At the r2SCAN+rVV10 level, the reaction Mo(NtBu)2(NMe2)2 → Mo(NtBu)(NMe2)2* + NtBu* (Mo(NtBu)2(NMe2)2 = bis(tert-butylimido)bis(dimethylamido)molybdenum) at a full inhibitor layer of acetic acid (bound by AcOH → C2H3O* + O* + ½ H2; 3.9 per nm²), less one molecule per cell, on clean Mo(110) surface (1.54 nm² surface unit cell) (remark: not checked against measurements; from a constrained structure, not a true saddle; the inhibitors move aside, over an unknown barrier) shows a transition-state energy (relative to the separated reactants) of 0.31 eV, an activation barrier (from the adsorbed state) of 1.59 eV and a shift of the transition-state energy by the inhibitor (inhibited less uninhibited surface, each at its best site) of 5.14 eV. According to r2SCAN+rVV10, the reaction TaCl5 → TaCl4* + Cl* at a full inhibitor layer of (dimethylamino)trimethylsilane (bound by SiMe3(NMe2) → SiC5H14N* + ½ H2; 2.0 per nm²) on clean W(110) surface (1.48 nm² surface unit cell) (remark: not checked against measurements; the inhibitors move aside, over an unknown barrier; the top may be a constrained point on the way into the layer) has a transition-state energy (relative to the separated reactants) of -0.70 eV. According to rev-vdW-DF2//r2SCAN+rVV10, the reaction MoCl5 → MoCl4* + Cl* on Ru(0001), with a full layer of H in fcc hollows (1.01 nm² cell) (remark: r2SCAN+rVV10 missed its lab check on barriers) has a transition-state energy (relative to the separated reactants) of -0.23 eV. At the HSE06-D3(BJ)//r2SCAN+rVV10 level, the reaction [C2H4S2]H* + MoO2Cl2 → [C2H4S2]MoO2Cl* + HCl at a full inhibitor layer of 1,2-ethanedithiol (bound by ethanedithiol + NH2* → C2H5S2* + NH3; 3.4 per nm²) on a-Si3N4 surface bearing 4.3 NH2 groups and 4.3 NH groups per nm² (1.16 nm² surface unit cell) (remark: not checked against measurements; its edge-sharing tetrahedra may be unusually reactive; one patch of a glass that a learned potential made; the reference layer relaxed to a lower form; the slab has a lower form) shows a transition-state energy (relative to the separated reactants) of 0.14 eV, an activation barrier (from the adsorbed state) of 0.90 eV, a reaction energy (from the separated reactants to the adsorbed products) of -0.55 eV and a reaction energy (from the separated reactants to the separated products) of -0.20 eV. According to optB88-vdW//r2SCAN+rVV10, the reaction Ru(EtCp)2 → C14H17Ru* + H* (by C-H scission; Ru(EtCp)2 = bis(ethylcyclopentadienyl)ruthenium) at a full inhibitor layer of diethyl sulfide (bound by Et2S → C4H9S* + ½ H2; 2.7 per nm²), less one molecule per cell, on clean Cu(111) surface (1.48 nm² surface unit cell) (remark: not checked against measurements; the inhibitors move aside, over an unknown barrier) has a transition-state energy (relative to the separated reactants) of 0.49 eV, an activation barrier (from the adsorbed state) of 1.67 eV, a shift of the transition-state energy by the inhibitor (inhibited less uninhibited surface, each at its best site) of 0.31 eV and a reaction energy (from the separated reactants to the adsorbed products) of -0.41 eV. At the optB88-vdW//r2SCAN+rVV10 level, the reaction O-H* + MoO2Cl2 → O-MoO2Cl* + HCl at a full inhibitor layer of 2,2,6,6-tetramethyl-3,5-heptanedione (enol) (bound by Hthd + OH* → C11H19O2* + H2O; 1.4 per nm²), less one molecule per cell, on non-crystalline SiO2 with 4.1 surface OH groups per square nanometer (1.45 nm² surface unit cell) (remark: not checked against measurements; one patch of a glass that a learned potential made; the slab has a lower form) shows a transition-state energy (relative to the separated reactants) of -0.40 eV, an activation barrier (from the adsorbed state) of 0.57 eV, a reaction energy (from the separated reactants to the adsorbed products) of -0.85 eV and a reaction energy (from the separated reactants to the separated products) of -0.35 eV. At the r2SCAN+rVV10 level, the reaction Al-O + HF → Al-F + H-O of one molecule with one Al-O bond in amorphous phase of Al2O3 (min. found across such bonds) (remark: barely checked against measurements; a learned potential made the glass; probably about 0.2 eV too low, to judge by coupled cluster on molecules; the search is unsure in glasses with a metal; the molecule may have easier ways to react) shows a transition-state energy (relative to the free gas and the empty glass) of -0.57 eV. At the optB88-vdW//r2SCAN+rVV10 level, the reaction O-H* + HfCp(NMe2)3 → O-Hf(C5H5)(NMe2)2* + HNMe2 (HfCp(NMe2)3 = (cyclopentadienyl)tris(dimethylamido)hafnium) on hydroxylated monoclinic ZrO2(-111), with 4.5 bridging OH per nm² (1.33 nm² cell) (remark: r2SCAN+rVV10 missed its lab check on barriers) shows a transition-state energy (relative to the separated reactants) of -1.20 eV. At the RPBE//r2SCAN+rVV10 level, the reaction O-H* + Mo(NMe2)4 → O-Mo(NMe2)3* + HNMe2 (Mo(NMe2)4 = tetrakis(dimethylamido)molybdenum) on TiN(111) + 1 ML O (next-layer N sites) + 1/3 ML H (on O) (0.93 nm² surface unit cell) (remark: r2SCAN+rVV10 missed its lab check on barriers; from a constrained structure, not a true saddle) shows a transition-state energy (relative to the separated reactants) of 1.16 eV. At the r2SCAN+rVV10 level, the reaction [C4H9S]* + HfCp2Cl2 → Cl* + [C4H9S]Hf(C5H5)2Cl (HfCp2Cl2 = dichlorobis(cyclopentadienyl)hafnium) at a full inhibitor layer of butanethiol (bound by BuSH + OH* → C4H9S* + H2O; 3.3 per nm²) on amorphous HfO2 with 6.7 OH per nm² (1.19 nm² cell) (remark: not checked against measurements; an unconfirmed saddle; one patch of a glass that a learned potential made) shows a transition-state energy (relative to the separated reactants) of 0.04 eV and an activation barrier (from the adsorbed state) of 0.87 eV.